MgPd4Ga2 (Cc) / r²SCAN / ω<sub>p</sub> 4.38 eV / RMS Fermi velocity 6.27 ×10⁵ m/s / λ × ρ<sub>0</sub> 17.4 ×10⁻¹⁶ Ω m² / min. plasma freq. 3.65 eV / maximum Drude plasma frequency 4.78 eV / ρλ along the most favorable axis 15.2 ×10⁻¹⁶ Ω m²
SnCrZnSe<sub>4</sub> (Imma, orthorhombic) / r²SCAN / 3d orbital population per Zn atom (occupied states) 10 / occupied Zn 3d band center relative to the Fermi level -7.94 eV / 3d orbital population per Cr atom (occupied states) 4.7 / occupied Cr 3d band center relative to the Fermi level -2.89 eV / 5s orbital population per Sn atom (occupied states) 1.5 / occupied Sn 5s band center relative to the Fermi level -7.41 eV
UNaO<sub>3</sub>Cl (P2<sub>1</sub>/m, monoclinic) / r2SCAN+rVV10 / 6d orbital population per U atom (occupied states) 1.7 / centre of gravity of the occupied U 6d states with respect to the top of the valence band -3.36 eV / 5f orbital population per U atom (occupied states) 2.6 / centre of gravity of the occupied U 5f states with respect to the top of the valence band -1.85 eV / 2p orbital population per O atom (occupied states) 4.4 / centre of gravity of the occupied O 2p states with respect to the top of the valence band -2.45 eV
RbKPuO4 (Cmcm) / r2SCAN+U / calculated smallest valence-to-conduction band separation at the same k-point 1.30 eV / calculated E<sub>g</sub> (with SOC) 1.20 eV